DFT results

Fe2Co3Sb (P-3m1) / DFT (r2SCAN) / shear modulus: 82 GPa / Young's modulus: 212 GPa
Fe2HfSe4 (P-1) / r2SCAN+rVV10 / net magnetic moment: 0.02 μB/atom
B4C (R-3m) / SCAN / formation energy: 1.08 eV/atom; vs lab value: B4C (rhombohedral, R-3m): formation enthalpy = -72 kJ/mol (298 K)
AlSc₂N₃ (Imm2, No. 44) / DFT (r2SCAN) / formation energy: -1.95 eV/atom
(10-10) Fe₆Mn₂Ta surface (R-3, No. 148) / DFT (r2SCAN) / work function: 4.63 eV
TiSeF8 (Immm) / r2SCAN+rVV10 / net magnetic moment: 0.00 μB/atom
RuLu₂O₅ (P4₂/m, No. 84), spin-restricted / DFT (r2SCAN) / density: 8.83 g/cm³ / cohesive energy: 6.41 eV/atom / states at Fermi level: 0.835 per eV per atom
MgScGeP₃ (R3m, No. 160) / r2SCAN+rVV10 / volume: 20.9 Å³/atom